Calculated properties

compound	case	method	remark	harmonic vibrational wavenumber ν̃ [1/cm]	fundamental frequency in the Morse oscillator model [1/cm]	ω_harm (D in place of H) [1/cm]
α-cristobalite SiO2(101) with a single-silanol density of 4.9 nm⁻²	band of the O-H stretch of OH bonded to Si (one mode per cell) at the reacting site before the step Zr-O-H* + HfCl4 → Zr-O-HfCl3* + HCl (earlier: ZrCl4 binds at O-H and loses Cl as HCl, then H2O replaces the grafted group's Cl with OH, releasing HCl (three times)), 1.6 nm² surface cell	r2SCAN+rVV10	such values missed their lab check in r2SCAN+rVV10	3796	3609	2764